{"compound": "a free-standing (011) film of 8 cation layers cut from polar orthorhombic (Pca21) Hf0.5Zr0.5O2", "system": "polar axis c, Hf and Zr in alternate planes, with 2 × (F⁻ added on the positive face and O replaced by F on the negative face) per 37 Å² cell", "method": "HSE06 on r2SCAN+rVV10 geometries", "remark": "not checked against measurements; it may have no barrier to the lower form; only metastable", "vacuum level at the polarization's positive face minus that at its negative face [eV]": 0.26}